{"formula": "the second transition state in the aqueous cleavage of the Ge-O bond of Ge(OH)3-OGe(OH)3 (a cluster model of GeO2) by HF with H3O⁺", "case": "3 further explicit waters, etchant at 1 mol/L, its parts already together, associative path; at this point: H transfer", "xc": "B3LYP-D4/C-PCM", "Ge-O bond distance (bond to the leaving group) [angstrom]": 1.932, "absolute value of the imaginary frequency [cm⁻¹]": 348}
{"formula": "TS1 for Ge-O cleavage of GeCl2(OH)-OGeH3 (GeO2 cluster model) by aqueous F⁻", "case": "3 further explicit waters, etchant at 1 mol/L, associative path; at this point: Ge-F forms", "xc": "B3LYP-D4/C-PCM", "Ge-O bond distance (bond to the leaving group) [angstrom]": 1.753, "absolute value of the imaginary frequency [cm⁻¹]": 103, "length of the forming Ge–F bond [angstrom]": 2.629, "entering group–reaction centre–leaving group angle [°]": 80}
{"formula": "the first intermediate in the aqueous cleavage of the Ge-O bond of GeCl2(OH)-OGeH3 (a cluster model of GeO2) by acid hydrolysis with H3O⁺", "case": "3 further explicit waters, etchant at 1 mol/L, associative path; at this point: adduct", "xc": "B3LYP-D4/C-PCM", "Ge-O bond distance (bond to the leaving group) [angstrom]": 1.776}
{"formula": "intermediate in the aqueous cleavage of the Ge-O bond of Ge(OH)3-OSiH3 (a cluster model of SiGe's oxide) by HO2⁻ (keeping its O-O bond)", "case": "3 further explicit waters, etchant at 1 mol/L, associative path; at this point: adduct", "xc": "B3LYP-D4/C-PCM", "Ge-O bond distance (bond to the leaving group) [angstrom]": 1.863}
{"formula": "third intermediate in the aqueous cleavage of the Ge-O bond of Ge(OH)3-OSi(OH)3 (a cluster model of SiGe's oxide) by water", "case": "3 further explicit waters, in pure water, associative path; at this point: adduct", "xc": "B3LYP-D4/C-PCM", "Ge-O bond distance (bond to the leaving group) [angstrom]": 2.109}
{"formula": "first transition state in the aqueous cleavage of the Ge-O bond of Ge(OH)2F-OSiH3 (a cluster model of SiGe's oxide) by F⁻", "case": "3 further explicit waters, etchant at 1 mol/L, associative path; at this point: Ge-F forms", "xc": "B3LYP-D4/C-PCM", "Ge-O bond distance (bond to the leaving group) [angstrom]": 1.759, "absolute value of the imaginary frequency [cm⁻¹]": 86, "length of the forming Ge–F bond [angstrom]": 2.743, "entering group–reaction centre–leaving group angle [°]": 82}
{"formula": "gaseous Ge(OSiMe3)4", "xc": "PBE0-D3(BJ)", "d_Ge-O (central atom-ligand bond) [angstrom]": 1.736, "partial charge on the central Ge from IAO population analysis [e]": 1.66, "q_Bader(Ge), central atom [e]": 2.56}
{"formula": "gaseous GeOCl2⁺", "case": "doublet, cation of: dichlorooxogermanium", "xc": "ωB97X-D3(BJ)", "distance between the germanium and oxygen atoms [angstrom]": 1.739, "center-to-ligand Ge-Cl separation [angstrom]": 2.031, "Cl–Ge–Cl valence angle [°]": 126, "bond angle ∠(Cl–Ge–O) [°]": 117}
{"formula": "fourth transition state in the aqueous cleavage of the Ge-O bond of Ge(OH)2F-OSiH3 (a cluster model of SiGe's oxide) by HF", "case": "3 further explicit waters, etchant at 1 mol/L, associative path; at this point: H transfer", "xc": "B3LYP-D4/C-PCM", "Ge-O bond distance (bond to the leaving group) [angstrom]": 1.937, "absolute value of the imaginary frequency [cm⁻¹]": 517}
{"formula": "third transition state in the aqueous cleavage of the Ge-O bond of Ge(OH)3-OGe(OH)3 (a cluster model of GeO2) by water", "case": "3 further explicit waters, in pure water, associative path; at this point: H transfer", "xc": "B3LYP-D4/C-PCM", "Ge-O bond distance (bond to the leaving group) [angstrom]": 2.052, "absolute value of the imaginary frequency [cm⁻¹]": 624}
{"formula": "third transition state in the aqueous cleavage of the Ge-O bond of Ge(OH)3-OSiH3 (a cluster model of SiGe's oxide) by H2SO4", "case": "3 further explicit waters, etchant at 1 mol/L, its parts already together, associative path; at this point: H transfer", "xc": "B3LYP-D4/C-PCM", "Ge-O bond distance (bond to the leaving group) [angstrom]": 1.995, "absolute value of the imaginary frequency [cm⁻¹]": 469}
{"formula": "the second transition state in the aqueous cleavage of the Ge-O bond of Ge(OGeH3)(OH)2-OGeH3 (a cluster model of GeO2) by F⁻", "case": "3 further explicit waters, etchant at 1 mol/L, associative path; at this point: Ge-O breaks and 2 H transfers", "xc": "B3LYP-D4/C-PCM", "Ge-O bond distance (bond to the leaving group) [angstrom]": 2.068, "absolute value of the imaginary frequency [cm⁻¹]": 908}
{"formula": "the second transition state in the aqueous cleavage of the Ge-O bond of GeF3-OSiH3 (a cluster model of SiGe's oxide) by HF2⁻", "case": "3 further explicit waters, etchant at 1 mol/L, associative path; at this point: Ge-F forms and H transfer", "xc": "B3LYP-D4/C-PCM", "Ge-O bond distance (bond to the leaving group) [angstrom]": 1.768, "absolute value of the imaginary frequency [cm⁻¹]": 58, "length of the forming Ge–F bond [angstrom]": 3.084, "entering group–reaction centre–leaving group angle [°]": 174}
{"formula": "intermediate in the aqueous cleavage of the Ge-O bond of GeH2(GeH3)-OH (a cluster model of germanium) by H3PO4", "case": "3 further explicit waters, etchant at 1 mol/L, associative path; at this point: adduct", "xc": "B3LYP-D4/C-PCM", "Ge-O bond distance (bond to the leaving group) [angstrom]": 2.503}
{"formula": "third intermediate in the aqueous cleavage of the Ge-O bond of GeF3-OSiH3 (a cluster model of SiGe's oxide) by H3PO4", "case": "3 further explicit waters, etchant at 1 mol/L, associative path; at this point: adduct", "xc": "B3LYP-D4/C-PCM", "Ge-O bond distance (bond to the leaving group) [angstrom]": 1.953}
{"formula": "the first transition state in the aqueous cleavage of the Ge-O bond of Ge(OH)3-OGe(OH)3 (a cluster model of GeO2) by acid hydrolysis with H3O⁺", "case": "3 further explicit waters, etchant at 1 mol/L, associative path; at this point: Ge-O forms", "xc": "B3LYP-D4/C-PCM", "Ge-O bond distance (bond to the leaving group) [angstrom]": 1.774, "absolute value of the imaginary frequency [cm⁻¹]": 78, "length of the forming Ge–O bond [angstrom]": 2.749, "entering group–reaction centre–leaving group angle [°]": 176}